Simulation summary

Task: estimate the r²SCAN+rVV10 result for amorphous Al49Si34La17 oxynitride with 8% N (remark: a learned potential made the glass; this method failed its lab check; its conductivities tend to be low).
Answer: thermal conductivity at 100 K from Allen-Feldman theory 0.404 W/(m·K), thermal conductivity at 150 K from Allen-Feldman theory 0.597 W/(m·K), thermal conductivity at 200 K from Allen-Feldman theory 0.741 W/(m·K), thermal conductivity at 250 K from Allen-Feldman theory 0.846 W/(m·K), thermal conductivity at 400 K from Allen-Feldman theory 1.03 W/(m·K) and thermal conductivity at 500 K from Allen-Feldman theory 1.09 W/(m·K)

Task: estimate the HSE06 result for amorphous Ge–Si–Se (27 at.% Ge, 18 at.% Si and 55 at.% Se) (remark: a learned potential made the glass).
Answer: calculated E_gap (excl. tail states) 2.150 eV

Task: estimate the r²SCAN with HSE06's shift result for amorphous Ge31Sb16Se53 (remark: a learned potential made the glass; this method failed a lab check: Tauc gap, between like materials).
Answer: calculated optical band gap E_g from the Tauc plot 1.056 eV

Q: What does r²SCAN+rVV10 give for amorphous As38S62 (remark: a learned potential made the glass)?
A: The specific heat capacity in the harmonic approximation at 500 K is 0.496 J/g·K and the specific heat capacity in the harmonic approximation at 600 K is 0.502 J/g·K.

Task: estimate the r²SCAN+rVV10 result for amorphous Al94Mg6 oxynitride with 50% N (remark: a learned potential made the glass).
Answer: electronic dielectric constant ε_el 3.53 and ε_s 8.54

Q: What does r²SCAN+rVV10 give for amorphous Hf50Ba24Si18La8 oxynitride with 42% N (remark: a learned potential made the glass)?
A: The electronic dielectric constant ε_el is 4.60 and the ε_s is 18.6.

Task: estimate the r²SCAN+rVV10 result for amorphous Si-Zr-O-N (cation ratio Si:Zr = 94:6, N/(N+O) = 0.22) (remark: a learned potential made the glass).
Answer: mass density ρ_m 2.563 g/cm^3, modulus of elasticity 90.770 GPa, mean cation coordination number 4.038, average bond distance 1.684 angstrom and formation energy E_f -2.498 eV per atom

Task: estimate the r2SCAN result for W–Si glass (79 at.% W and 21 at.% Si) (remark: a learned potential made the glass; some cells are partly ordered).
Answer: specific heat capacity in the harmonic approximation at 500 K 0.160 J/g·K and specific heat capacity in the harmonic approximation at 600 K 0.162 J/g·K